Calculated properties

- hexagonal GaN, interstitial Ir, charge +3, atom: Ir with 6 N at 2.17 to 2.22 Å and 6 Ga at 2.33 to 2.78 Å, part of the defect: PBEsol ΔSCF on r²SCAN geometries (remark: such values missed their lab check, which had only other elements; the frozen core may make Ir's shifts too large) Ir 4f core-level shift with respect to the iridium interstitial in the +1 charge state 2.14 eV